DFT results

formula, case, method, remark, O Bader charge (ground state) [e], Bader charge of O with the core hole (hole charge included) [e]
α-cristobalite SiO2(101) with 4.9 single silanols per nm², "surface O atom (bonded to H and Si, and to Hf of the adsorbate; level with the adsorbate-free surface's top heavy atom) beside the adsorbed product of the step O-HfCl3* + O → O-HfOCl2* + Cl (earlier: HfCl4 binds at O-H and loses Cl as HCl), coverage 0.61 per nm²", r2SCAN on r2SCAN+rVV10 geometries, the product may have lower forms, -1.42, -0.87